BaSrCa2S8 (P2) | MACE-MPA-0 (machine-learned potential) | formation enthalpy: -1.33 eV per atom